Calculated properties

Within DFT (r2SCAN), alpha-VIr in #65 (under uniaxial strain of -1.5% in the [100] direction) is found to have a maximum distance from Ir to its first-shell neighbors of 2.950 Å and an average transverse strain of 0.507 %.

Within DFT (r2SCAN), TiIr in Cmmm (+1.5% biaxial strain in the (001) plane) is found to have a maximum distance from Ir to its first-shell neighbors of 3.107 Å and a lattice strain Δd/d0 of the (001) planes of -0.891 %.

CoIrGe2 in Pmn21 (+1% uniaxial strain along [010]) was studied in DFT (r2SCAN), where its maximum distance from Ir to its first-shell neighbors equals 3.071 Å and its average transverse strain equals -0.515 %.

HfIrCu intermetallic in #63 was studied in DFT (r2SCAN), where its maximum distance from Ir to its first-shell neighbors equals 3.108 Å.

Sr2IrCd intermetallic in #8 (+2.25% biaxial strain parallel to (001)) was studied in DFT-PBEsol, where its maximum distance from Ir to its first-shell neighbors equals 2.707 Å and its lattice strain Δd/d0 of the (001) planes equals -3.166 %.

Within DFT (r2SCAN), Ir5RhSi4 in C2/m (+1.2% biaxial strain in the (001) plane) is found to have a maximum distance from Ir to its first-shell neighbors of 2.962 Å and a lattice strain Δd/d0 of the (001) planes of -0.665 %.

CsRb2Ir3S6 (cesium rubidium iridium sulfide) in #8 (-1% biaxial strain parallel to (001)) was studied in hybrid DFT (HSE06), where its maximum distance from Ir to its first-shell neighbors equals 2.411 Å and its lattice strain Δd/d0 of the (001) planes equals 0.726 %.

Within DFT (r2SCAN), VMnIrNi in Pmmm (-2% uniaxial strain along [100]) (remark: doubtful) is found to have a maximum distance from Ir to its first-shell neighbors of 2.659 Å and an average transverse strain of 0.766 %.

Within DFT (r2SCAN), MgIr3 intermetallic in #44 (at a pressure of 6 GPa) is found to have a maximum distance from Ir to its first-shell neighbors of 2.789 Å and a relative change in volume ΔV/V0 of -2.092 %.

IrRhPt10 intermetallic in #12 (+3% biaxial strain parallel to (001)) was studied in DFT (r2SCAN), where its maximum distance from Ir to its first-shell neighbors equals 2.850 Å and its lattice strain Δd/d0 of the (001) planes equals -4.004 %.

Within DFT (r2SCAN), IrAl5 in Pmmm (+2.4% biaxial strain in the (010) plane) is found to have a maximum distance from Ir to its first-shell neighbors of 2.930 Å and a lattice strain Δd/d0 of the (010) planes of -2.179 %.

Y2IrSi (yttrium iridium silicide) in #38 (under uniaxial strain of +1% in the [001] direction) was studied in DFT (r2SCAN), where its maximum distance from Ir to its first-shell neighbors equals 2.465 Å and its average transverse strain equals -0.347 %.

Ir2RhAl3 in Cmmm was studied in DFT (r2SCAN), where its maximum distance from Ir to its first-shell neighbors equals 2.599 Å.

Ta3Ir5 in Amm2 (at 3 GPa) was studied in DFT (r2SCAN), where its maximum distance from Ir to its first-shell neighbors equals 2.875 Å and its relative change in volume ΔV/V0 equals -0.973 %.

Within DFT (r2SCAN), Ir2In2B in Immm (at 1.5 GPa) is found to have a maximum distance from Ir to its first-shell neighbors of 2.118 Å and a relative change in volume ΔV/V0 of -0.910 %.